{"formula": "BeTe", "sg": "F-43m", "case": "+1.5% uniaxial strain along [001]", "xc": "GFN1-xTB (tight binding)", "strain energy per atom [meV atom⁻¹]": 1.604, "axial stress under uniaxial loading (tensile positive) [GPa]": 1.618}
{"formula": "orthorhombic CoGe", "sg": "Pnma, #62", "xc": "PET-OMAD-S (machine-learned potential)", "remark": "without LO-TO splitting", "highest Γ-point phonon frequency [1/cm]": 299}
{"formula": "monoclinic HfZr₂S₄Se₂", "sg": "Cm, #8", "xc": "vdW-DF3-opt1", "enthalpy of mixing ΔH_mix from the P31m end members Hf₃S₄Se₂ and Zr₃S₄Se₂ [meV atom⁻¹]": 0.398}
{"formula": "MgHg3SeSTe2", "sg": "Pm", "xc": "HSE06", "calculated band-gap energy [eV]": 0.48}
{"formula": "rhombohedral Hg₂Cd₃S₄Se", "sg": "R3m, #160", "xc": "r2SCAN+D4", "remark": "doubtful: the gap is so narrow that the bands may be inverted", "electron effective mass [m₀]": 0.06}
{"formula": "monoclinic Te₄Sb₃AsCl₄", "sg": "Cm, #8", "case": "(001)-plane biaxial strain: -1%", "xc": "DD-RSH-CAM", "calculated band-gap energy [eV]": 1.14}
{"formula": "tetragonal ZrHf₂W", "sg": "P4/mmm, #123", "xc": "PBEsol", "direction-averaged resistivity scaling figure of merit (ρ0λ) [10⁻¹⁶ Ω m²]": 6.402, "(ρλ)_ab [10⁻¹⁶ Ω m²]": 5.224, "bulk resistivity × MFP, c direction [10⁻¹⁶ Ω m²]": 11.66, "Voigt-Reuss-Hill Poisson ratio ν_VRH": 0.331, "polycrystalline P-wave velocity [km s⁻¹]": 3.814, "shear sound speed (polycrystalline) [km s⁻¹]": 1.916}
{"formula": "cubic Cs₂RbScF₆", "sg": "Fm3̄m, #225", "case": "lattice parameters set to Cs₂RbAlF₆ values", "xc": "LDA", "calculated band-gap energy [eV]": 7.03}